transition-state theory on optB88-vdW//r²SCAN+rVV10 (no better than guessing on published processes) predicts that the initial uptake of MoO2Br2 with no inhibitor on bare Mo(110) versus amorphous Ta2O5 with 4.7 OH per nm² (precursor at 10 Pa) (remark: r2SCAN+rVV10 missed its lab check on sticking probabilities; first steps on ideal surfaces, not a film's selectivity; one patch of a glass that a learned potential made; the slab has a lower form; this approach missed its lab check on selectivity; uptake on Mo(110) may be too high) has a lg of the substrate-to-substrate uptake rate ratio, Mo(110) divided by Ta2O5, T = 250 °C of 0.0, a lg of the substrate-to-substrate uptake rate ratio, Mo(110) divided by Ta2O5, T = 400 °C of 0.0 and a lg of the substrate-to-substrate uptake rate ratio, Mo(110) divided by Ta2O5, T = 550 °C of 0.2.